Calculated properties

Q: What does r²SCAN+rVV10 give for Cd5OS4 (I-4)?
A: The net magnetic moment μ is 0.0 Bohr magnetons per atom.

Task: estimate the an optimally tuned hybrid (PBE-based) result for YCsS4 (P4/nbm).
Answer: tuned short-range exact-exchange admixture 29.1 % and Wannier function spread (tuning orbital) 2.59 Å²

Q: What does RPBE give for the Co2Fe2Ge (01-15) surface (R-3m)?
A: The RPBE adsorption energy of H is -0.509 eV, the CO adsorption energy using the revised PBE functional of Hammer, Hansen and Nørskov is -1.30 eV and the E_ads(H) − E_ads(CO) (RPBE) is 0.79 eV.

Q: What does r²SCAN give for the (010) surface of Ca3Au (Pnma)?
A: The work function is 2.7 eV.

Task: estimate the r²SCAN result for GaBiO4 (P2/c).
Answer: mass density 8.28 g/cm³, formation energy with respect to competing phases 64 meV atom⁻¹ and cohesive energy per atom 4.11 eV per atom

Task: estimate the r²SCAN result for the GaFeMn (11-23) surface (P63/mmc).
Answer: E_surf 1.7 J m-2

Task: estimate the r²SCAN result for Ba2Ti5O9 (P4/mmm).
Answer: average volume per atom 12 A^3/atom

Task: estimate the r²SCAN result for CdTi2C MAX phase.
Answer: mass density 6.13 g/cm³, cohesive energy per atom 5.14 eV per atom and N(E_F) 0.463 per eV per atom

Task: estimate the the study of adsorption in HSE06+D4 (starting from r²SCAN's structures) result for the Al5Ag12Ca2 (0001) surface (R-3m).
Answer: S adsorption energy (HSE06+D4) -2.226 eV

Q: What does r²SCAN give for the (010) surface of Zn12ZrGe5O24 (P1)?
A: The E_surf is 1.2 J m-2.

Task: estimate the r²SCAN result for Al7Cr (Fm-3m).
Answer: calculated energy band gap 0.0 eV

Q: What does rev-vdW-DF2 give for monoclinic GeAs?
A: The average volume per atom is 24 A^3/atom.

Task: estimate the r²SCAN+rVV10 result for MoFeO4 (P-1).
Answer: average volume per atom 13 A^3/atom

Task: estimate the r²SCAN result for Ca2B2O5 (P212121).
Answer: B_0 92 GPa

Q: What does r²SCAN give for half-Heusler NiMgSb?
A: The net magnetic moment μ is 0.0 Bohr magnetons per atom.

Task: estimate the r²SCAN result for BeTa2B (P21/m).
Answer: shear modulus μ 191 GPa and modulus of elasticity 456 GPa

Q: What does r²SCAN give for Tl2Sm5 (Ibam)?
A: The mass density is 8.98 g/cm³ and the N(E_F) is 0.89 per eV per atom.

Q: What does r²SCAN give for InLa3O6 (R-3)?
A: The average volume per atom is 17 A^3/atom.

Q: What does r²SCAN, against HSE06's band edges give for Pb on Al's site in Sr2Al2O5 (Ima2)?
A: The donor level below the CBM is 2.64 eV, the acceptor ionisation energy (E_A − E_V) is 1.93 eV and the distance of the deepest charge transition level from the closer band edge is 1.93 eV.

Task: estimate the LDA against the same mixture relaxed again result for Mg3BN3 (P63/mmc) (compare: mixture).
Answer: E(compound) − E(competing-phase mixture) in DFT-LDA 73 meV atom⁻¹

Task: estimate the HSE result for wurtzite-stannite CdCu2GeSe4.
Answer: calculated energy band gap 0.9 eV
When it is measured, the band gap is 1.2 eV (wurtz-stannite, 300 K, direct).

Task: estimate the r²SCAN+rVV10 result for BeCu2GeSe4 (I-42m).
Answer: crystal elongation from the Wulff construction 1.04, flatness of the equilibrium crystal habit 1, proportion of the equilibrium particle surface occupied by the dominant facet type 26 %, area-weighted mean surface energy from the Wulff construction 0.61 J m-2, energy of formation for a particle 5 nanometres in size -0.327 eV per atom and degree of sphericity of the equilibrium crystal habit 0.97

Q: What does HSE give for Ba15MoP48 (P1)?
A: The calculated energy band gap is 1.2 eV.

Task: estimate the r²SCAN result for the Hf3Si2 (100) surface (P4/mbm).
Answer: E_surf 2.3 J m-2